orthorhombic VCuLi2S4 in Pma2 by DFT-r2SCAN => mean atomic volume 23.4 Å³/atom